Calculated properties

Crystal; Space group; Functional; Result; measured
cubic Ba1 Ni1 O6 Sr1 W1; F-43m; r2SCAN+U shifted to the HSE06 gap; "direct absorption edge (α = 10 μm⁻¹) 4.83 eV; direct contribution to the absorption coefficient at 589 nm 0.00 per μm; η_max of an ideal 0.5 μm thick solar cell (direct transitions only) 0.0 %"; -
SrMg12; I4/mmm; r2SCAN meta-GGA; "ratio of absorption cross-section to particle volume for a small sphere suspended in water at wavelengths of 400 to 700 nm 8.3 μm²/μm³; ratio of absorption cross-section to particle volume for a small sphere suspended in water at wavelengths of 700 to 1350 nm 2.1 μm²/μm³"; -
tetragonal Cr1 Mg4 Pd15; P4/mmm; r2SCAN meta-GGA; "NN Cr–Pd separation 2.75 Å; smallest palladium–palladium separation d_min 2.75 Å; NN Mg–Pd separation 2.77 Å"; -
AgGaSiSe4; I-4; HSE06 hybrid DFT; "theoretical direct gap Eg^dir 2.87 eV; theoretical band gap with SOC 2.64 eV"; AgGaSiSe4 (orthorhombic): band gap = 2.42 eV (100 K)
trigonal Ag1 Ba6 Ir1; P-31c; r2SCAN meta-GGA; "mean Bader basin volume V_Bader of Ba 50.9 Å3; mean Bader basin volume V_Bader of Ir 52.2 Å3; mean Bader basin volume V_Bader of Ag 56.4 Å3"; -
trigonal Au7 Cu2; P-31m; r2SCAN meta-GGA; "elastic constant C11 185 GPa; elastic constant C12 138 GPa; elastic constant C13 131 GPa; elastic constant C33 204 GPa; elastic constant C44 27.9 GPa; elastic constant C15 12.1 GPa"; -
hexagonal Al2 Au1 Pt1 Ti2; P-6m2; r2SCAN meta-GGA; "optical dielectric constant (real part, 633 nm) -0.08; imaginary part of the dielectric function at 633 nm 20"; -
tetragonal Ac1 Al1 Be1 O4; I-4; r2SCAN shifted to the HSE06 gap; "refractive index for 589 nm light polarised normal to the c axis 1.78; RI at 589 nm (along c) 1.77"; -
orthorhombic Ga4 O7 Sn1; Pmn21; r2SCAN meta-GGA; bulk modulus B 43 GPa; -
triclinic Al1 I4; P-1; r2SCAN+rVV10; "mean Bader effective charge QB of Al 2.17 e; mean Bader effective charge QB of I -0.54 e"; -
monoclinic C10H13BrN2O4; P21; r2SCAN+rVV10; "number of electrons in occupied 2p states per C atom 2.7; barycentre of the filled part of the C 2p band referenced to the valence band edge Ev -4.94 eV; number of electrons in occupied 1s states per H atom 0.6; barycentre of the filled part of the H 1s band referenced to the valence band edge Ev -5.66 eV; number of electrons in occupied 2p states per O atom 4.4; barycentre of the filled part of the O 2p band referenced to the valence band edge Ev -3.69 eV"; -
hexagonal Ga2 Ni3 Sr1; P6/mmm; r2SCAN meta-GGA; "mean Bader basin volume V_Bader of Sr 17.3 Å3; mean Bader basin volume V_Bader of Ni 15.6 Å3; mean Bader basin volume V_Bader of Ga 14.8 Å3"; -
orthorhombic Co2 Hf1 Zn1 Zr1; Imm2; r2SCAN meta-GGA; Co-site μ_spin magnitude (incl. SOC) 0.88 μB; -
tetragonal Ba1 In1 Pt2 Zn1; I-4m2; r2SCAN meta-GGA; "mean Bader basin volume V_Bader of Ba 24.8 Å3; mean Bader basin volume V_Bader of Pt 26.9 Å3; mean Bader basin volume V_Bader of Zn 15.5 Å3; mean Bader basin volume V_Bader of In 19.2 Å3"; -
monoclinic La2 Pd1 Sn2; C2/m; r2SCAN meta-GGA; "mean Bader effective charge QB of La 1.48 e; mean Bader effective charge QB of Pd -1.03 e; mean Bader effective charge QB of Sn -0.97 e"; -
triclinic C20H12ClO2PS; P-1; r2SCAN+rVV10; "electron DOS effective mass 7.2 m_0; CB effective density of states at 300 K 4.8e+20 per cm³; ΔE to next CB 0.04 eV; hole eff. mass 26 m_0; hole density-of-states effective mass 12 m_0; valence-band effective DOS at 300 K 9.9e+20 per cm³"; -
Sc2Rh2In; Immm; r2SCAN meta-GGA; "elastic constant C11 195 GPa; elastic constant C12 109 GPa; elastic constant C13 93.7 GPa; elastic constant C22 246 GPa; elastic constant C23 64.3 GPa; elastic constant C33 164 GPa"; -
tetragonal Br2 Cd1 Cl2 Fr2; I4/mmm; r2SCAN+rVV10; "number of electrons in occupied 4d states per Cd atom 10; barycentre of the filled part of the Cd 4d band referenced to the valence band edge Ev -6.73 eV; number of electrons in occupied 4p states per Br atom 5.7; barycentre of the filled part of the Br 4p band referenced to the valence band edge Ev -0.58 eV; number of electrons in occupied 3p states per Cl atom 5.7; barycentre of the filled part of the Cl 3p band referenced to the valence band edge Ev -1.38 eV"; -
SnS; P3m1; HSE06 hybrid DFT; "theoretical direct gap Eg^dir 1.84 eV; theoretical band gap with SOC 0.59 eV; theoretical smallest same-k valence-to-conduction gap with SOC 1.82 eV"; "SnS (orthorhombic, Pnma): smallest direct gap = 1.3 eV (approximate); SnS (phase not stated): band gap = 1.1 eV (indirect, bulk)"
TiTa14Cr; Cmmm; r2SCAN with spin–orbit coupling; "MAE density 0.30 MJ/m³; E_MAE 0.53 meV per magnetic atom"; -
rhombohedral Cl12 Hg1 Pb6; R-3; r2SCAN+rVV10; volume 30.3 Å³ per atom; -
tetragonal Fr3 K1 Se2; P-4m2; HSE06 hybrid DFT; theoretical band-gap energy 2.07 eV; -
cubic Ag2 Al1 Li1; Fm-3m; r2SCAN meta-GGA; "optical dielectric constant (real part, 633 nm) -13; imaginary part of the dielectric function at 633 nm 2.1"; -
tetragonal Ag1 Hf4 Ir1; P4/mmm; r2SCAN meta-GGA; "ratio of absorption cross-section to particle volume for a small sphere suspended in water at wavelengths of 400 to 700 nm 13 μm²/μm³; ratio of absorption cross-section to particle volume for a small sphere suspended in water at wavelengths of 700 to 1350 nm 5.4 μm²/μm³"; -